Calculated properties

When the Sn_{In} defect in ordered Al₀.₇₅In₀.₂₅N in P4̄3m (1 of 4 replaced) is calculated with mBJ, the theoretical maximum gap around the Fermi energy is 3.162 eV and the theoretical gap between the highest occupied and lowest unoccupied levels is 0.000 eV. We ran PBE+rVV10L on ReSTe(001) surface in F4̄3m (10.2 Å thick layer) (remark: doubtful: it includes the strain energy of another functional's geometry) and found that its E_surf is 0.72 J/m². When α-TiCl₃ is calculated with MACE-MPA-0 (machine-learned potential) (remark: doubtful: it includes the strain energy of another functional's geometry), the formation energy per atom is -1.72 eV atom⁻¹. When it is measured, the formation enthalpy is -172.5 kcal/mol (BiI3 type, 298 K). We ran optB88-vdW on Sn substituting for Sb (site 3 of 4) in Ge2Sb4SeTe7 in P1 (1 in 8) (remark: doubtful: it includes the strain energy of another functional's geometry) and found that its energy of substitution is -0.32 eV.